{"compound": "Si2N2O", "system": "struck O lattice atom, sinoite structure, axes c < b < a, PKA bonded to 2 Si, 200-atom supercell, 0 K, recoil about 3° off the line of one of its bonds, towards that neighbour, 3° from the nearest bond direction, 84° from the c axis, impact parameter 0.1 Å to the Si atom 1.6 Å ahead", "method": "r²SCAN molecular dynamics", "remark": "the pseudopotentials are a few % off in the closest collision", "maximum kinetic energy of any atom other than the PKA at a recoil energy of 46.9 eV [eV]": 35.3, "maximum kinetic energy of any atom other than the PKA at a recoil energy of 51.4 eV [eV]": 39.1}